YF3(010) with one added YF3 unit, reaction Y(acac)* + F* + Sn(acac)2(g) → Y(acac)2* + SnF(acac)(g) at the added Y atom (originally bonded to 6 F), surface area of 1.66 nm² per cell by rev-vdW-DF2//r2SCAN+rVV10 (remark: not checked against measurements) => ΔE of ligand uptake -0.07 eV
fivefold-coordinated site on ScF3(100), reaction Sc(OiPr)2* + F* + iPrOH(g) → Sc(OiPr)3* + HF(g) at a top Sc atom (originally bonded to 5 F), surface area of 1.62 nm² per cell by RPBE//r2SCAN+rVV10 (remark: not checked against measurements; a state may be metastable; includes a rearrangement of the surface) => ΔE of ligand uptake 1.67 eV
fluorinated monoclinic ZrO2(-111), with 18.0 F per nm², reaction Zr* + F* + Si(CH3)3(OCH3)(g) → Zr(OCH3)* + SiF(CH3)3(g) at a top Zr atom (originally bonded to 6 F; already out on the surface, 6.4 Å from its lattice site), in a rebuilt form of the surface, 1.33 nm² cell by rev-vdW-DF2//r2SCAN+rVV10 (remark: not checked against measurements; includes a rearrangement of the surface; the surface has many rebuilt forms, and lower ones may exist; the surface is metastable, as it has a lower form) => ΔE of ligand uptake -0.04 eV
fluorinated α-Al2O3(0001) with 10.2 F/nm², reaction AlBr* + F* + SiBr4(g) → AlBr2* + SiFBr3(g) at a top Al atom (originally bonded to 3 F and 3 O), reconstructed surface, 1.37 nm² cell by rev-vdW-DF2//r2SCAN+rVV10 (remark: not checked against measurements; the surface has many rebuilt forms, and lower ones may exist) => ΔE of ligand uptake -0.01 eV
(110) MgF2, reaction MgI* + F* + HI(g) → MgI2* + HF(g) at a top Mg atom (originally bonded to 5 F), surface area of 1.58 nm² per cell by rev-vdW-DF2//r2SCAN+rVV10 (remark: not checked against measurements; a state may be metastable) => ΔE of ligand uptake 1.37 eV
fluorinated rutile SnO2(110) slab with 9.3 surface F per nm², reaction Sn(NH3)* + NH3(g) → Sn(NH3)2* at a top Sn atom (originally bonded to 5 O and 1 F), surface area of 1.29 nm² per cell by rev-vdW-DF2//r2SCAN+rVV10 (remark: not checked against measurements; a state may be metastable; sensitive to the slab's thickness) => ΔE of ligand uptake 0.46 eV